HSE06-D3(BJ)//r²SCAN+rVV10 run on AlF3 (bulk) [R-3c], etch reaction AlF3(s) + 2 CO(g) → AlF3(CO)2(g) (remark: only r2SCAN+rVV10 has a lab check's verdict) finished: overall reaction energy per removed atom = 2.07 eV